First-principles data

[optB86b-vdW] polar α-In2Se3-type monolayer Ga2Se3 covered with a monolayer of SnS2, 1×1 on 1×1 cells, the polar layer strained to fit, the polar layer's dipole away from SnS2, which lies on its sixfold side (remark: not checked against measurements): electrostatic potential jump across the slab, top minus bottom vacuum = -1.271 V
[PBE0-D3(BJ)//ωB97X-D3(BJ)] gas-phase formation of SiCl3F and SiHF3 from SiHCl3 and SiF4 via ligand exchange (remark: not checked against measurements): ΔH of reaction at 298 K = 5.7 kJ/mol
[DFT (r2SCAN)] Σ3 (112)[1-10] symmetric tilt grain-boundary diffusion of interstitial F in CsCl-type NiAl (remark: not checked against measurements): migration barrier Em, [1-10] direction = 0.80 eV, migration barrier Em, [11-1] direction = 0.97 eV, migration barrier along the easiest direction, referenced to bulk = 0.46 eV, migration barrier in the easiest direction minus the bulk's, plus the segregation energy = -0.40 eV
[r²SCAN with half a core hole] amorphous 1:3:2 indium-gallium-zinc oxide, O atom (neighbours Ga at 1.93 Å (which has 3 O), Ga at 1.97 Å (4 O), Zn at 2.10 Å (5 O), In at 2.27 Å (5 O); 2.87 Å from the defect) at an O vacancy (charge 0; the missing O was bonded to 2 Ga and 1 Zn; nearest metals Ga at 1.5 Å, Ga at 1.5 Å, Zn at 2.0 Å, Ga at 2.9 Å and Zn at 3.5 Å) (remark: such values missed their lab check; a learned potential made the glass): O K-edge XAS onset shift vs. the same atom in the defect-free structure = -0.47 eV, O K-edge XAS centroid shift vs. the same atom in the defect-free structure = -0.09 eV
[LAK on r²SCAN geometries] amorphous 4:1:1 indium-gallium-zinc oxide, In atom (neighbours O at 2.09, 2.09, 2.13, 2.15, 2.29 and 2.48 Å; nearest metal Zn at 2.98 Å; 3.23 Å from the defect) at interstitial H (charge +1; as a hydroxyl; nearest metals In at 2.7 Å, Zn at 2.7 Å, Zn at 2.8 Å, In at 2.8 Å and In at 2.9 Å) (remark: such values missed their lab check, which had only other elements; a learned potential made the glass): ¹¹⁵In NMR quadrupolar coupling parameter C_Q = -175 MHz, ηQ = 0.56
[r²SCAN molecular dynamics] GaInO4Zn, O recoil, layered, Ga/Zn-ordered structure, axes b < a < c, bonded to 2 Ga and 2 Zn, 182-atom cell at 0 K, kicked about 3° off the line of one of its bonds, away from that neighbour, 62° from pointing at a bonded neighbour, 102° from the c axis, on a line that passes 1.0 Å from the O atom 4.2 Å ahead, one trajectory after a recoil of 15.7 eV: number of surviving Ga vacancies = 0.00, number of surviving In vacancies = 0.00, number of surviving O vacancies = 1, number of surviving Zn vacancies = 0.00, total number of atoms left in interstitial, off-lattice or antisite positions = 2, number of same-species replacements = 0.00
[rev-vdW-DF2] a-SiO2 (4.1 OH/nm²), band of the antisymmetric C-H stretch of CH2 bonded to C and N (the lower in wavenumber of 2 such; one mode per cell) at the reacting site before the step (O)2Hf(NEtMe)2* + H2O → (O)2Hf(NEtMe)(OH)* + HNEtMe (earlier: Hf(NEtMe)4 binds at O-H and loses NEtMe as HNEtMe, then the grafted group loses NEtMe as HNEtMe to another O-H), 1.5 nm² cell (remark: not checked against measurements; one small patch, and a learned potential made the glass): surface-normal component of the infrared intensity per cell = 0.2 km/mol
[HISS] diamond cubic Si (Fd-3m, cubic), chromium-zinc pair (Cr_i–Zn_Si), net spin 3 μB at charge +1 and 4 μB at charge 0 (remark: such barriers missed their lab check, and real ones can be far lower): Marcus barrier height for electron trapping at the defect with charge +1 = 1.37 eV, classical barrier for hole capture at charge state 0 (configuration-coordinate diagram) = 0.35 eV, Marcus barrier height for hole trapping at the defect with charge 0 = 0.28 eV
[r²SCAN+rVV10//rev-vdW-DF2] surface reaction N2H4(ads) + O(ads) → NH2NH(ads) + OH(ads) on Ru(10-15) bearing 8.9 preadsorbed O per nm², 1.35 nm² cell (remark: not checked against measurements; the layer rearranges into a higher form than its reference, and a lower one may exist; the search may have missed a lower arrangement of the layer): reaction energy with each species adsorbed separately = 0.06 eV
[r²SCAN+rVV10 on rescaled r²SCAN geometries] AlNTi2 (P6_3/mmc, hexagonal), B bound to the Ti vacancy (remark: not checked against measurements): log10 of the vacancy-to-host-atom ratio at which half of the boron is trapped at 100 °C = -6.3, log10 of the vacancy-to-host-atom ratio at which half of the boron is trapped at 400 °C = -4.2, log10 of the vacancy-to-host-atom ratio at which half of the boron is trapped at 800 °C = -3.2
[RPBE//rev-vdW-DF2] RhF6(ads) → RhF5(ads) + F(ads) on Rh(111) at a Zn precoverage of 15.9 nm⁻², 1.01 nm² cell (remark: it may split as it lands; further bonds break past the saddle): transition-state energy relative to the adsorbed reactant = 0.23 eV
[RPBE//rev-vdW-DF2] the reaction H2O2* → 2 OH* on Ir(111) precovered with 2.5 Me-amd per nm², 1.61 nm² cell, Me-amd: N,N'-dimethylacetamidinate (remark: it binds differently on the clean surface; the clean surface's cell may differ in width): ETS(covered) − ETS(clean), both relative to the gas phase = -0.13 eV
[r²SCAN+rVV10] amorphous phase of WO3, reaction W-O + HCl → W-Cl + H-O of one molecule with one W-O bond, at one 1.7 Å bond picked for a low transition state, with the attacked W bonded to 5 O, and the leaving O to 1 W (remark: a learned potential made the glass; its cells are open ones, with large voids): calculated supercell bandgap at the Γ point prior to insertion of the molecule = 2.69 eV, calculated band gap Eg of the simulation cell (Γ point, pre-reactive complex) = 2.68 eV
[r²SCAN (VASP)] CdSe (P6_3mc, hexagonal), O substituting for Se at the I2 intrinsic stacking fault on (0001), charge 0, relative to its site in the bulk (remark: not checked against measurements): relative energy of the site in a cubic-stacked layer 0.4 Å from the fault centre towards the anion-terminated face = 0.022 eV, relative energy of the site with local cubic stacking 3.1 Å from the fault midplane on the cation-face side = 0.022 eV, E_site (hexagonal stacking, 4.0 Å from the fault midplane toward the anion face) = -0.002 eV, E_site (hexagonal stacking, 11.1 Å from the fault midplane toward the anion face) = 0.000 eV
[DD-PBE0 on HSE06 geometries] monoclinic O2Zr, fluorine-chlorine pair (F_i–Cl_O), charge -1, spin 1/2, on the O site with 3 Zr at a mean 2.09 Å, about C1 symmetry, nucleus: Zr with 7 O at 2.06 to 2.28 Å, 3.16 Å from the atom with the most spin: Voronoi atomic spin population ρ = 0.137 electrons
[RPBE//r²SCAN+rVV10] NH2/H-terminated AlN(10-10), with one NH2 per surface Al and one H per surface N, reaction N-AlMe(OiPr)* + N2H4 → N-Al(OiPr)(NHNH2)* + CH4 (co-reactant's ligand exchange; following N-H* + AlMe2(OiPr) → N-AlMe(OiPr)* + CH4; the grafted Al is bonded to one N and one NH2 of the surface), 0.93 nm² cell (remark: r2SCAN+rVV10 missed its lab check on barriers; a higher saddle may lie on the way; a lower path may exist): activation energy from the adsorbed state = 1.68 eV, apparent barrier referenced to separated reactants = 1.72 eV, reverse activation energy from the adsorbed products = 2.47 eV, overall reaction barrier, maximum energy rise from any state to a subsequent state, including product desorption = 1.72 eV